DFT results

A Pt atom occupying a Ge lattice site in rutile germanium oxide [P42/mnm, #136] (in its lowest form at each charge) was studied in hybrid DFT (HSE06) (remark: the supercell may bias an open shell's anisotropy; it may have changed its form; not checked against measurements), where its E_form(ε_biax = +2%) − E_form(ε_biax = 0), (001) plane, q = +1, E_F = E_V equals -83 meV.
A pair made of a C atom occupying a Si lattice site and a S atom occupying an O lattice site in α-quartz silicon(IV) oxide (in its lowest form at each charge) was studied in hybrid DFT (HSE06) (remark: the supercell may bias an open shell's anisotropy; it may have changed its form; not checked against measurements), where its E_form(ε_biax = +2%) − E_form(ε_biax = 0), (001) plane, q = +1, E_F = E_V equals 45 meV.